DFT results

Formula	Symmetry	Case	Theory	Remark	Result
Se-doped Al$_{48}$N$_{48}$ under +1.3% strain	-	-	VASP (PBEsol, Makov-Payne)	-	depth of the thermodynamic transition level ε(+/−) -0.212 eV; vertical (optical) ionisation energy 0.516 eV
Hf$_{2}$ReOs(3 1 1) surface	Fm$\bar{3}$m	-	r2SCAN	-	work function φ 3.68 eV
SrLa$_{2}$S$_{2}$F$_{4}$	I4/mmm	-	HSE06	-	calculated minimum direct band gap 2.74 eV
Ir$_{2}$Be(1 1 2) surface	I4/mcm	-	PBE	-	work function φ 5.20 eV
BaMgHg$_{2}$S$_{4}$	I222	-	r²SCAN+rVV10	-	density 5.55 g/cm3; cohesive energy 3.38 eV atom⁻¹
Sc$_{3}$Cu$_{4}$Ge$_{4}$	Immm	-	r2SCAN	-	magnetic moment 0.00 μB per atom
Hg$_{2}$CrO$_{5}$	C2/m	-	r2SCAN	-	V/N 16.7 Å3/atom
chalcopyrite CuAlS2	I-42d	-	the study of doping limits (r²SCAN, against HSE06's band edges)	-	p-type pinning level E$_{pin}$ − E$_{VBM}$ -0.28 eV; n-type doping limit below the conduction band minimum 1.48 eV
RaNi$_{2}$As$_{2}$	I4/mmm	-	r2SCAN	-	enthalpy of formation -0.68 eV atom⁻¹
strontium metatantalate	P4/mmm	-	r2SCAN	-	density 7.35 g/cm3; decomposition energy ΔE$_{d}$ (compound minus competing phases) 27 meV per atom
K$_{2}$ZnGeO$_{4}$	I$\bar{4}$	-	r2SCAN	-	density 3.84 g/cm3; decomposition energy ΔE$_{d}$ (compound minus competing phases) -23 meV per atom; cohesive energy 4.18 eV atom⁻¹
LiMgIrH$_{6}$	F$\bar{4}$3m	-	r2SCAN	-	V/N 8.0 Å3/atom
TbNiGa$_{2}$(0 1 0) surface	Cmcm	-	RPBE	-	RPBE molecular adsorption energy of N$_{2}$ -0.27 eV
O on a 3-fold site next to Sn and La in polar HfO$_{2}$ at a relative chemical potential Δμ(O) of −2 eV	-	-	VASP (HSE06 single points, Freysoldt)	-	energy depth of the first captured electron 0.842 eV; first-electron optical trap depth 2.11 eV; defect correlation energy U -0.446 eV; binding energy -0.00182 eV
diamond (111) terminated with 2/3 H and 1/3 OH under −3% strain	-	-	PBEsol	counted from the hydrogen-terminated face	Δ(surface stress) -0.429 N/m
PaAl$_{4}$	Imma	-	r2SCAN	-	magnetic moment 0.00 μB per atom
MgZnSeS	P3m1	-	r²SCAN+rVV10	-	enthalpy of formation -1.22 eV atom⁻¹
GaIn3As3P at +2% strain	-	-	golden rule with model ε(q) on k·p from HSE with spin-orbit coupling, exact exchange interpolated by composition	-	common logarithm of the Auger coefficient for the direct eeh process -28.43 cm⁶/s
Al$_{12}$Ga$_{24}$N$_{36}$ doped with zinc	-	-	VASP (HSE06 on PBE+U geometries)	-	hole capture barrier ΔE$_{b}$ 0.0660 eV; log10 of the capture coefficient for holes -5.33 cm³/s
CaLa$_{2}$H$_{8}$	P$\bar{3}$m1	-	r2SCAN	-	V/N 12.0 Å3/atom
CrSiO₅	No. 36	(010)-oriented surface, spin polarization neglected	r²SCAN+rVV10	-	γ$_{surf}$ 0.18 J/m²
ZrPdAu	Pnma	-	r2SCAN	-	enthalpy of formation -0.79 eV atom⁻¹
AlHF2	C2/c	-	r2SCAN	-	V/N 10.2 Å3/atom
Hf$_{3}$IrGa$_{5}$	P$\bar{6}$2m	-	r2SCAN	-	enthalpy of formation -0.64 eV atom⁻¹